| crystal | case | functional | remark | initial-state chemical shift of the In 3d binding energy with respect to the defect-free host, averaged over 3 atoms located 2.8 Å from the center of the defect [eV] | initial-state chemical shift of the P 2p binding energy with respect to the defect-free host, averaged over 3 atoms located 3.2 Å from the center of the defect [eV] | initial-state chemical shift of the P 2p binding energy with respect to the defect-free host, averaged over 6 atoms located 4.2 Å from the center of the defect [eV] | initial-state chemical shift of the In 3d binding energy with respect to the defect-free host, averaged over 5 atoms located 4.4 Å from the center of the defect [eV] | initial-state chemical shift of the P 2p binding energy with respect to the defect-free host, averaged over 2 atoms located 5.0 Å from the center of the defect [eV] |
|---|---|---|---|---|---|---|---|---|
| ZB indium phosphide | indium-site magnesium next to phosphorus-site nitrogen, q = -1 | r2SCAN | such values missed their lab check, which had only other elements; one k-point can split like atoms by about 0.3 eV | -0.03 | -0.65 | -0.23 | -0.33 | -0.18 |